ordered MoS₀.₅Se₁.₅ [P3m1], V_Mo⁰ (next to 3 S and 3 Se), 24-atom cell, from the pure elements; LDA (remark: doubtful: it includes the strain energy of another functional's geometry); E_f: 6.0 eV
MgPbC₂N₄ [C2/m], V_Mg⁰, 32-atom cell, from the pure elements; MACE-MPA-0 (machine-learned potential); E_f: 4.4 eV
diamond cubic Si [Fd-3m], neutral H interstitial, 32-atom cell, from the pure elements; PBE; E_f: 1.5 eV
rock salt MgO, V_O⁰, 54-atom cell, Mg-rich; MACE-MPA-0 (machine-learned potential); E_f: 1.8 eV
Ge₂Si [P3m1], V_Si⁰ (site 1 of 2), 24-atom cell, Ge-rich; MACE-MPA-0 (machine-learned potential); E_f: 1.9 eV
Li2TaNbO6 [R3], neutral Li vacancy (site 1 of 2), 40-atom cell, from the pure elements; r2SCAN (remark: doubtful: it includes the strain energy of another functional's geometry); E_f: 6.0 eV
Ge₁₁C [P3m1], V_Ge⁰ (site 11 of 11), 36-atom cell, C-rich; MACE-MPA-0 (machine-learned potential); E_f: 1.9 eV
AlVC₂ [R3m], v_V⁰, 28-atom cell, from the pure elements; PBEsol; E_f: 8.2 eV
TiTaAl6 [Cmmm], neutral Ta vacancy, 32-atom cell, from the pure elements; rev-vdW-DF2 (remark: doubtful: it includes the strain energy of another functional's geometry); E_f: 1.9 eV
CsCl-type CaTl, V_Tl⁰, 32-atom cell, Tl-rich; PBE (remark: doubtful); E_f: 1.1 eV
ordered In₀.₁₂₅Ga₀.₁₂₅Al₀.₇₅N [Pm], V_N⁰ (site 4 of 8), 32-atom cell, from the pure elements; PBEsol; E_f: 4.2 eV
ordered Mg₀.₃₇₅Cd₀.₆₂₅Se₀.₂₅Te₀.₇₅ [R3m], V_Cd⁰ (site 5 of 5), 48-atom cell, from the pure elements; LDA; E_f: 3.2 eV
In₂Te₃ [Immm], V_Te⁰ (site 1 of 4), 30-atom cell, In-rich; r2SCAN (remark: doubtful: it includes the strain energy of another functional's geometry); E_f: 0.4 eV
ordered CoGe₀.₂₅Si₀.₇₅ [R3], V_Co⁰ (next to 6 Co, 1 Ge and 6 Si), 32-atom cell, from the pure elements; PBEsol; E_f: 1.6 eV
Ga₅AlAs₆ [P3m1], V_As⁰ (site 3 of 6), 48-atom cell, from the pure elements; LDA (remark: doubtful: it includes the strain energy of another functional's geometry); E_f: 3.2 eV
C15 YRh₂, V_Rh⁰, 24-atom cell, Y-rich; PBEsol; E_f: 1.4 eV